Simulation summary

[r2SCAN+U] Nd8Cr7IrO24 (P-1) (remark: 4f moments left out): magnetization M = 0.1 Bohr magnetons per atom
[rev-vdW-DF2] HfTeS (P3m1): magnetization M = 0.0 Bohr magnetons per atom
[r2SCAN] NbMoB (Cmcm): magnetization M = 0.0 Bohr magnetons per atom
[r2SCAN] cupromolybdite (Cu3Mo2O9): magnetization M = 0.0 Bohr magnetons per atom
[r2SCAN] Cr3RhN (Pm-3m): magnetization M = 0.0 Bohr magnetons per atom
[r2SCAN+rVV10] Pb15NiS48 (P1): magnetization M = 0.0 Bohr magnetons per atom
[r2SCAN] Ba4TbO(BO3)3 (Cm) (remark: 4f moments left out): magnetization M = 0.0 Bohr magnetons per atom
[r2SCAN] Ti3Pt7 (C2/m): magnetization M = 0.0 Bohr magnetons per atom
[r2SCAN] MnTi7O8(SO4)8 (P1) (remark: the magnetic order is undecided): magnetization M = 0.1 Bohr magnetons per atom
[r2SCANh] scheelite SrWO4 (I41/a): magnetization M = 0.0 Bohr magnetons per atom
[r2SCAN] Lu3Co11B4 (P6/mmm) (remark: the magnetic order is undecided): magnetization M = 0.6 Bohr magnetons per atom
[r2SCAN+rVV10] Y4C7 (P21/c): magnetization M = 0.0 Bohr magnetons per atom
[r2SCAN+rVV10] Y5BSe4 (I4/m): magnetization M = 0.0 Bohr magnetons per atom
[r2SCAN+rVV10] MgRuSn2 (Cmcm) (remark: the magnetic order is undecided): magnetization M = 0.0 Bohr magnetons per atom
[r2SCAN] Sc4SbTe3 (P6_3/mmc): magnetization M = 0.0 Bohr magnetons per atom
[r2SCAN] Ba7Zn8Hf(CO3)8F16 (P1): magnetization M = 0.0 Bohr magnetons per atom